Computed values

At the r2SCAN meta-GGA level, RhZn6 (space group Fm-3m) shows a unscreened plasma energy of free electrons of 4.57 eV, a lowest plasmon of 12.93 eV, a plasmonic quality −ε1/ε2 at 633 nm of 0.15, a sunlight absorbed by an opaque piece of 39 %, a daylight through a 10 nm film of 31 % and a mean interband ε2 from 800 to 2500 nm of 46.